When orthorhombic AuBa in Pnma is calculated with r²SCAN, the temperature coefficient of resistivity at 300 K is 0.34 % per K, the volume resistivity at 77 K is 12 μΩ·cm, the 300 K resistivity of a 8 nm line along the most conductive of the three axes is 61 μΩ·cm, the current-weighted electron mean free path at 300 K is 5.8 nm, the τ$_{Drude}$ (300 K) is 12 fs and the electron thermal conductivity k$_e$ at 300 K (WF law) is 15 W/mK.